Compound & Space group & System & Method & Calculated band gap [eV] \\
\hline
Ge2H12B2N2 & P21/c & at 4 GPa & HSE06 hybrid DFT & 4.47 \\